Computed values

Crystal & Symmetry & System & Functional & Remark & Result \\
\hline
(001)-oriented AgAl₃ surface & C2/m & 5.0 Å film & vdW-DF-cx & doubtful & electronic DOS in a window of about ±0.2 eV centered on the Fermi energy 0.364 states/eV per atom \\
(100)-oriented Al₃As₄Ga₂P surface & I4̄m2 & 4.0 Å film & DFT-PBEsol & - & ionization potential 5.5 eV \\
Al₂SSe & R3m & two-dimensional structure, 3 layers & PBEsol+D3 & doubtful & electron affinity χ 4.7 eV \\
C₃NNb₄ & Fmm2 & - & DFT-PBE & - & electronic DOS in a window of about ±0.4 eV centered on the Fermi energy 0.657 states/eV per atom \\
LaAlO3 & I4/mcm & (100) surface, 10.8 Å film & DFT-PBE & - & average nearest-neighbor distance 1.989 Å; vertical distance between the film's topmost and bottommost nuclei 10.12 Å; minimum distance between any two atoms 1.827 Å \\
(010)-oriented CN₄Ti₅ surface & Immm & 4.3 Å film & DFT-r2SCAN & - & electronic DOS in a window of about ±0.2 eV centered on the Fermi energy 0.473 states/eV per atom \\
In2Ga5P5As2 & Cm & S substituting for As (site 2 of 2), 1 in 6 & DFT-PBE & - & lattice parameter along the a axis 6.997 Å; b-axis length 4.044 Å; lattice parameter c 23.21 Å; mean dopant–neighbour distance over the 4 closest atoms 2.505 Å; ΔV_atom/V_atom 0.438 % \\
(112̄0)-oriented CGe surface & R3̄m & 4.9 Å film & DFT-PBE & - & surface energy σ 1.4 J m-2 \\
SrAg2AlSb & I4mm & Ba substituting for Sr, 1 in 5 & DFT-PBEsol & doubtful: it includes the strain energy of another functional's geometry & energy of substitution -0.1 eV \\
Li2ScAg2 & C2/m & (110) surface, 3.5 Å film & DFT-PBE & - & work function Φ 2.8 eV \\
S₂W & P6₃/mmc & - & DFT (LDA) & - & electron effective mass m* 0.49 mₑ \\
Mo₂S₃Se & P2₁/m & - & DFT-HSE06 & - & theoretical minimum vertical band gap 1.875 eV \\
As₂Pd₂Sr & I4/mmm & neutral Sr vacancy, 25-atom cell, from the pure elements & DFT-PBEsol & doubtful: it includes the strain energy of another functional's geometry & E_f 3.9 eV \\
fcc Pt & - & substitutional Zn dopant, 1 in 27 & DFT-r2SCAN & - & lattice parameter along the a axis 3.938 Å; mean dopant–neighbour distance over the 12 closest atoms 2.752 Å; ΔV_atom/V_atom -0.460 % \\
(100)-oriented GaO₃Sc surface & C2/m & 19.0 Å film & MACE-MPA-0 (machine-learned potential) & - & surface energy σ 0.5 J m-2 \\
As₄I₃P₃ & Cm & two-dimensional structure, 4 layers & PBE+D3(BJ) & doubtful & work function Φ 4.8 eV \\